Calculated properties

| compound | symmetry | functional | remark | net magnetization [Bohr magnetons per atom] |
|---|---|---|---|---|
| K2ZrI6 | R-3 | r²SCAN+rVV10 | - | 0.0 |
| MnTa2Se6 | C2/m | r²SCAN+rVV10 | the magnetic order is undecided | 0.4 |
| Lu2MgTe4 | Fd-3m | r²SCAN+rVV10 | - | 0.0 |
| Fe2O(PO4) | C2/c | r²SCAN+U | - | 0.0 |
| Ti4ZnN2 | Cmcm | r2SCAN | - | 0.0 |
| Yb2Zn17 | R-3m | r2SCAN | - | 0.0 |
| Sc2InN | P6_3/mmc | r2SCAN | - | 0.0 |
| Cd2Ga2Se5 | P2_1 | r²SCAN+rVV10 | - | 0.0 |
| Ba2ScO4 | I4/mmm | r2SCAN | - | 0.1 |
| Mo9NiSi6 | I-42m | r2SCAN | - | 0.0 |
| CoPdSi | P4/nmm | revTPSS | the magnetic order is undecided | 0.1 |
| CuAl7Ti8N16 | P-1 | r2SCAN | - | 0.0 |
| AlCl3 | C2/m | r²SCAN+rVV10 | - | 0.0 |
| Ag2CdSnSeS3 | Cm | r2SCAN | - | 0.0 |
| Ba7CaZn16O24 | Fmmm | r²SCANh | - | 0.0 |
| Pt3Sn2Sb4 | Pm | r2SCAN | - | 0.0 |
| MoAl31Bi16Sb16 | P1 | HSEsol | the magnetic order is undecided | 0.0 |
| Sr5Tl3 | I4/mcm | r2SCAN | - | 0.0 |
| BaZnAsF | P4/nmm | r²SCANh | - | 0.0 |
| CsCuPdS5 | P2_1/m | r²SCAN+rVV10 | - | 0.0 |
| LaEuN2 | R-3m | r²SCAN+rVV10 | - | 1.5 |
| Fe2Zn | P-3m1 | r2SCAN | - | 1.8 |
| Mg3Si2 | P4/mbm | r2SCAN | - | 0.0 |
| Ba2S3 | I4_1md | HSE06 | - | 0.0 |